Simulation summary

formula & case & method & largest H-induced displacement of a host atom (all H atoms in the cell combined) [Å] & substrate deformation energy per supercell caused by all its H atoms [eV] \\
\hline
the transition state for diffusion of H into the Si/Ti-terminated Ti5Si3(0001) surface & the most weakly bound atom of an adsorbed layer of 10.4 H atoms/nm² (5 per cell), with the others left on the surface, between its most stable site up to 2.15 Å deep and that 2.15 to 4.3 Å deep & rev-vdW-DF2 & 0.25 & 0.32 \\